{"formula": "ZB GaAs", "case": "interstitial Co atom (Coᵢ)", "xc": "r²SCAN", "cobalt Bader net charge at a total defect charge of +1 [e]": 0.43}
{"formula": "an extra N atom in amorphous Ti37Al27C36", "case": "in one cell, at the most stable site, with nearby atoms Al 1.93, Ti 2.08, Ti 2.10, Ti 2.17, Ti 2.24, Ti 2.25 Å away", "xc": "r²SCAN", "remark": "a learned potential made the glass", "N Bader charge [e]": -2.02, "approximate partial atomic volume of nitrogen [Å3]": 2.4, "max. host atom displacement (Ti moves most) [Å]": 1.20}
{"formula": "bare Ge(100), with buckled dimers (p(2×2))", "case": "surface Ge atom (bonded to 2 Ge, and to O of the adsorbate; 0.2 Å above the adsorbate-free surface's top heavy atom) beside reacted N2O (split into N2 (with no bond to the surface) and O (on Ge)), coverage 0.78 per nm²", "xc": "r²SCAN on r²SCAN+rVV10 geometries", "remark": "other products may be lower", "ground-state q_Bader(Ge) [e]": 0.68, "Ge Bader charge (core-hole state, incl. hole charge) [e]": 0.63}
{"formula": "Hf₂Si₂O₅N₂ with an amorphous structure", "case": "reaction Si-N + H2O → Si-OH + H-N of one molecule with one Si-N bond, one bond picked for low TS energy, r = 1.69 Å, attacked Si coordination: 3 O + 1 N, leaving N coordination: 1 Si + 3 Hf (95°, 97°, 138° to the bond)", "xc": "r²SCAN on r²SCAN+rVV10 geometries", "remark": "the same calculation in r2SCAN+rVV10 missed its lab check on reaction energies; a learned potential made the glass; other bonds change too; the search is unsure in glasses with a metal; the attacked bond doesn't fully break", "ΔE_r with respect to the isolated gas molecule and the empty glass host (exothermic if < 0) [eV]": -0.43}
{"formula": "S-site O in free-standing 1T-PtS₂ single layer", "xc": "HSE06", "remark": "such sites, shapes and spins missed their lab check", "M_tot (spin only, q = -1) [Bohr magnetons]": 1, "minimum O–Pt distance for defect charge -1 [Å]": 2.15, "Bader charge on O (q = -1) [e]": -0.87}
{"formula": "gas-phase dipolar dissociation e⁻ + SeS → Se⁺ + S⁻ + e⁻", "xc": "PBE0-D3(BJ)//ωB97X-D3(BJ)", "remark": "not checked against measurements", "0 K thermochemical limit for the reaction [eV]": 11.64}
{"formula": "wurtzite-type AlN with zinc substituted on 16.7% and titanium on 16.7% of the cation sites", "case": "(0001) film, biaxial strain ε = +1%, one quasi-random cation arrangement in an Al₃₂Zn₈Ti₈N₄₈ cell", "xc": "LDA", "remark": "the same calculation in r2SCAN+rVV10 missed its lab check", "thickness-extensional coupling factor squared, k_t² [%]": 13.1}
{"formula": "O vacancy in the vicinity of the a-InGaZnO₄/a-HfO₂ interface", "case": "6.7 Å into the amorphous InGaZnO4 from interface 2, total charge +2, reaction: H in the O vacancy + H on a nearby anion → the vacancy + H2", "xc": "r²SCAN", "remark": "one path at one site in one model; the H2 is bound to the site; the reactants have a lower arrangement; not checked against measurements", "forward reaction barrier [eV]": 1.18}
{"formula": "cubic GaP", "case": "vacant P site (Va_P), ground-state configuration in each charge state", "xc": "r²SCAN", "remark": "not checked against measurements", "triply degenerate eigenvalue of the elastic dipole tensor (q = +1, E_F = E_v, > 0 for dilatation of the crystal) [eV]": -3.6}
{"formula": "cubic BAs", "sg": "F4̄3m", "case": "vacant B site (Va_B), spin state with total moment 3 μB for defect charge 0 and 2 μB for defect charge -1", "xc": "HSE06 + one-dimensional multiphonon theory", "remark": "the spin is unsure; from an extrapolated curve; other routes probably dominate; such values missed their lab check badly, and real capture can be far faster", "direct MPE hole capture cross section at 300 K (initial charge -1) [cm²]": 3.2e-20, "direct MPE hole capture cross section at 150 K (initial charge -1) [cm²]": 1.5e-22, "direct MPE hole capture cross section at 450 K (initial charge -1) [cm²]": 9.1e-19, "nonradiative hole capture coefficient at 300 K, direct multiphonon emission, for a centre initially in charge state -1 [cm³/s]": 5.4e-13, "apparent activation energy E_σ for hole capture at charge -1, from the cross-section near 300 K [eV]": 0.22}
{"formula": "dissociation of adsorbed CH₃O into adsorbed CH₃ and O on Cu(111)", "xc": "rev-vdW-DF2", "remark": "this method missed its lab check", "E_a from the adsorbed reactant [eV]": 1.79}
{"formula": "Al_Ni substitution at the Σ3 (112)[11̄0] STGB in CsCl-type NiAl", "case": "solute coverage of 2.49 nm⁻²", "xc": "r²SCAN + Landauer transport", "remark": "this method missed its lab check on pure metals' clean boundaries; may not be converged", "additional specific resistance due to the solute [fΩ m²]": 0.068, "AR [fΩ m²]": 0.359, "⟨R⟩, average electron reflection probability [%]": 27.3, "area-normalised Landauer conductance, G/A [×10¹⁵ S/m²]": 0.7611}
{"formula": "Σ5 (110)/(7-10)[001] asymmetric tilt grain boundary in bcc Nb", "xc": "r²SCAN", "remark": "not checked against measurements; the work of separation may be too high; may not be converged; may depend on the cell's size", "interfacial work of separation [J m⁻²]": 3.42}
{"formula": "amorphous SiO2 on amorphous InGaZnO4 (model 2)", "case": "added F atom (bonded to 1 Ga at 1.95 Å and 1 In at 2.14 Å with an angle of 144°; 3.5 Å into the amorphous InGaZnO4 from the interface) at an O vacancy with added 2 F (charge 0; 2.0 Å into the amorphous InGaZnO4 from the interface) in a stack", "xc": "HSE06 ΔSCF", "remark": "atoms' shifts narrowly missed their lab check; one small model of the interface", "F 1s core level to amorphous InGaZnO₄ VBM energy separation (calibrated to one measured peak) [eV]": 681.71}
{"formula": "reaction Ni(iPr-amd)2* → Ni(CH3CH(CH3)NC(CH2)NCH(CH3)CH3)(iPr-amd)* + H* on Si-terminated NiSi2(111)", "case": "iPr-amd: N,N'-diisopropylacetamidinate", "xc": "optB88-vdW//rev-vdW-DF2", "remark": "this method puts whole depositions too far uphill", "surface reaction energy ΔE, each adsorbate in its own cell [eV]": -0.47}
{"formula": "free-standing monolayer 2H-WTe2", "xc": "r²SCAN+rVV10", "remark": "such values missed their lab check", "valence-band-maximum energy with respect to the vacuum level [eV]": -4.88}
{"formula": "beta-Si₃N₄", "case": "C-C pair (C_Si–C_N), charge state +1, C1 symmetry", "xc": "PBEsol at r²SCAN's lattice", "remark": "the structure may be metastable in r2SCAN", "mean distance from C to 3 N neighbours (for the defect's C nearest to N, 84-site cell, one k-point) [Å]": 1.516, "d(C–C) at the defect (84-site cell, 1 k-point) [Å]": 1.692}
{"formula": "reaction of [Si(C₂H₄NO₂)(OH)₄]⁻ with C₂H₅NO₂ in water to give [Si(C₂H₄NO₂)₂(OH)₃]⁻ and H₂O", "case": "ligand, in any protonation state: glycinate", "xc": "ωB97M-V/SMD//B3LYP-D4 with 12 explicit outer waters", "remark": "not checked against measurements, and ωB97M-V/SMD's mean absolute error on binding constants is 1.8 log units", "log_10 K (25 °C)": -4.8, "standard Gibbs energy of reaction (Δ_rG°) at 25 °C [kJ mol⁻¹]": 27.5}
{"formula": "aqueous reaction SiF₃-NHSiH₃ + F⁻ (Si–N cleavage, SiN_x cluster model)", "case": "1 further explicit water, etchant at 1 mol/L, associative path", "xc": "LC-ωPBE-D3(BJ)/SMD//B3LYP-D4", "remark": "this method missed its lab check; with so few waters the separated reactants lie too high, so the etchant seems too reactive", "Gibbs free energy of association of the separated reactants into the reactant complex at 25 °C [kJ mol⁻¹]": 4.8, "ΔG‡(TS1) vs. separated reactants (Si–F formation, 25 °C) [kJ mol⁻¹]": 12.2, "Gibbs free energy at 25 °C of adduct intermediate Int1 referenced to the infinitely separated reactants [kJ mol⁻¹]": -69.3, "Gibbs energy change from the separated reactants to transition state 2 (formation of the Si–O bond accompanied by hydrogen transfer) at 25 °C [kJ mol⁻¹]": -2.1, "Gibbs free energy of the second intermediate (adduct) relative to the separated reactants at 25 °C [kJ mol⁻¹]": -81.8, "G(TS3, Si-N breaking) − ΣG(isolated reactants) at 25 °C [kJ mol⁻¹]": -61.6}
{"formula": "zincblende SiGe", "case": "vacancy-vacancy pair (Va_Si–Va_Ge), an ordered alloy, charge -3, spin 1/2, about C1 symmetry, nucleus: Ge with 3 Si at 2.43 to 2.45 Å, 3.3 Å from the atom with the most spin", "xc": "PBEsol on HSE06 geometries", "remark": "sensitive to the k-mesh", "net spin within the atom's Voronoi cell [electrons]": 0.013}
{"formula": "gaseous AsH2Me", "xc": "PBE0-D3(BJ)", "dipole moment [D]": 0.90, "energy of the highest-lying occupied molecular orbital [eV]": -7.29, "calculated E_LUMO − E_HOMO [eV]": 6.93, "ZPVE [kJ mol⁻¹]": 137.3, "S°(298 K) [J/(mol K)]": 272, "harmonic wavenumber of the strongest infrared band [cm^-1]": 2191}
{"formula": "two-atom system of uncharged Ga and Os in free space", "case": "lowest state found, E(AB) − E(A) − E(B)", "xc": "scalar-relativistic MP2", "remark": "not checked against measurements; lacks spin-orbit coupling, which matters here", "E_int at R = 1 Å [eV]": 174.2, "E_int at R = 1.1 Å [eV]": 108.8, "E_int at R = 1.2 Å [eV]": 68.63, "E_int at R = 1.5 Å [eV]": 16.29, "E_int at R = 1.6 Å [eV]": 9.549, "E_int at R = 1.8 Å [eV]": 1.897}
{"formula": "reduced-density amorphous InGaZnO₄ (ρ = 4.75 g cm⁻³)", "case": "O atom (bonded to 1 In and 3 Zn; 2.75 Å from the defect) at an O vacancy holding two H (charge 0; as two H on metals; the missing O was bonded to 1 Ga and 2 Zn; nearest metals Ga at 1.8 Å, Zn at 2.0 Å, Zn at 2.8 Å, In at 2.9 Å and Ga at 3.7 Å)", "xc": "r²SCAN", "remark": "such values missed their lab check; a learned potential made the glass", "¹⁷O quadrupolar coupling constant C_Q [MHz]": -2.02, "asymmetry η_Q of the quadrupole coupling tensor": 0.68}
{"formula": "cubic Ag", "sg": "Fm3̄m", "case": "unsupported (111) film with a thickness of 2.37 nm, made, 10 ML, T = 300 K, I ∥ [12̄1]", "xc": "PBEsol + non-self-consistent spin-orbit coupling on rescaled r²SCAN geometries", "remark": "not checked against measurements", "width-normalized ballistic conductance at ΔE_F = -0.2 eV [G₀/nm]": 25.3, "width-normalized ballistic conductance at ΔE_F = -0.1 eV [G₀/nm]": 25.6, "width-normalized ballistic conductance at ΔE_F = +0.1 eV [G₀/nm]": 26.1, "width-normalized ballistic conductance at ΔE_F = +0.2 eV [G₀/nm]": 26.5}
{"formula": "an isolated pair of neutral Na and Al atoms", "case": "lowest electronic state found, spin-unrestricted", "xc": "scalar-relativistic r²SCAN", "expectation value of S² at a separation of 0.8 Å": 2.01, "expectation value of S² at a separation of 0.9 Å": 2.02, "expectation value of S² at a separation of 1 Å": 2.02, "expectation value of S² at a separation of 1.1 Å": 2.03, "expectation value of S² at a separation of 1.2 Å": 2.03, "expectation value of S² at a separation of 1.3 Å": 2.04}
{"formula": "fragmentation of gaseous Nb(SiH₃)F₄ into NbF₄ and SiH₃⁻ upon electron capture", "xc": "ωB97M-V//ωB97X-D3(BJ)", "remark": "not checked against measurements", "0 K thermochemical limit for the reaction [eV]": 0.31}
{"formula": "amorphous SiO2 with 4.1 OH per nm²", "case": "reaction WF6 → WF5* + F* at a full inhibitor layer of acetic acid (bound by AcOH + OH* → C2H3O2* + H2O; 3.4 per nm²), less one molecule per cell,, 1.45 nm² cell", "xc": "r²SCAN+rVV10", "remark": "not checked against measurements; one patch of a glass that a learned potential made; the slab has a lower form", "transition-state energy relative to the separated reactants [eV]": 0.86, "E_a from the adsorbed state [eV]": 1.27, "transition-state destabilization by the inhibitor (positive if raised), inhibited minus uninhibited surface at their respective best sites [eV]": 0.58, "reaction energy before product desorption, relative to the separated reactants [eV]": -0.14}
{"formula": "aqueous Si-O scission with HF as the etching species (SiF₃-OSi(OH)₃ cluster for SiO₂)", "case": "extra explicit waters: 3, etchant: 1 M, mechanism: associative", "xc": "r²SCAN-D4/SMD//B3LYP-D4", "remark": "this method missed its lab check; the change with temperature is unreliable", "log10(k_Eyring/s⁻¹) per bond at 80 °C with 1 mol/L etchant": 8.5}
{"formula": "two-atom system of uncharged Ca and Sn in free space", "case": "lowest-energy state found, classical scattering from the repulsive branch, as a function of c.m. collision energy", "xc": "scalar-relativistic LDA", "remark": "not checked against measurements", "transport cross-section σ_tr at E = 100 eV [Å²]": 4.62, "transport cross-section σ_tr at E = 300 eV [Å²]": 2.73, "transport cross-section σ_tr at E = 1000 eV [Å²]": 1.41, "transport cross-section σ_tr at E = 3000 eV [Å²]": 0.705}
{"formula": "FCC Cu (111)/C49 HfSi₂ (001) heterostructure", "case": "lower crystal first, 19:4 ratio of surface cells, max. strain 1.9%, 1° between close-packed directions of adjacent crystals", "xc": "PBEsol", "remark": "the same calculation in r2SCAN missed its lab check; an idealized interface", "interfacial work of adhesion, HfSi₂ overlayer on Cu [J m⁻²]": 2.60}
{"formula": "monoclinic HfO2", "sg": "P21/c", "case": "Sn on Hf's site next to a vacancy of O, charge 0, on the O site with 3 Hf at 2.04 to 2.14 Å", "xc": "r²SCAN", "remark": "such values missed their lab check", "O 1s XPS binding energy shift from the pristine host (initial-state approximation, one atom 2.3 Å away from the defect center) [eV]": -0.13, "O 1s XPS binding energy shift from the pristine host (initial-state approximation, one atom 2.4 Å away from the defect center) [eV]": -0.10, "O 1s XPS binding energy shift from the pristine host (initial-state approximation, one atom 2.5 Å away from the defect center) [eV]": -0.09, "O 1s XPS binding energy shift from the pristine host (initial-state approximation, one atom 2.6 Å away from the defect center) [eV]": -0.12, "O 1s XPS binding energy shift from the pristine host (initial-state approximation, one atom 2.9 Å away from the defect center) [eV]": 0.20, "initial-state O 1s ΔBE referenced to the defect-free host (1 atom, distance to defect center 3.0 Å, algebraic minimum over 2 nonequivalent sites at that distance) [eV]": 0.08}
{"formula": "amorphous ternary oxide containing gallium and zinc in a mole ratio of 5 to 1", "case": "O atom (bonded to 3 Ga; 3.78 Å from the defect) at an O vacancy holding one H (charge +1; as H on metal; the missing O was bonded to 3 Ga; nearest metals Ga at 1.8 Å, Ga at 2.0 Å, Ga at 2.0 Å, Zn at 3.2 Å and Ga at 3.4 Å)", "xc": "r²SCAN", "remark": "not checked against measurements; a learned potential made the glass; includes a lasting rearrangement of the glass; without the cell's charged background, about 0.2 eV higher per unit of positive charge; with the core hole its sign may differ", "initial-state chemical shift of the O 1s binding energy from its mean in the defect-free film [eV]": -0.65, "initial-state O 1s core-level binding energy shift relative to the same atom in the defect-free structure [eV]": -0.23}